Calculated properties

HSE06+D3 gives Ca3Cd7(OH)10Cl10 (space group P2/m, monoclinic) a net magnetization of 0.0 μB per atom.

r2SCAN gives a (111) slab of antifluorite Li2S a valence band maximum below the vacuum level of 4.8 eV.

r2SCAN predicts that a (100) slab of Mg4W13Ru12 (space group I-43m, cubic) has a work function of 4.3 eV.

r2SCAN gives BaInI3 (space group Pnma, orthorhombic) a formation energy per atom of -1.4 eV per atom.

HSE06 predicts that Ta2VSe2S4 (space group Cm) has a calculated Eg (direct) of 1.02 eV and a bandgap calculated with spin–orbit coupling (SOC) of 0.96 eV.

r2SCAN+rVV10 predicts that Ni4GeAs3 (space group P6_3/mmc, hexagonal) has a net magnetization of 0.0 μB per atom.

r2SCAN+rVV10 predicts that Mg4SnAs4 (space group Pnma, orthorhombic) has a formation energy per atom of -0.6 eV per atom.

r2SCAN predicts that Re4TcC3 (space group P6_3/mmc, hexagonal) has a shear modulus μ of 275 GPa and a modulus of elasticity of 674 GPa.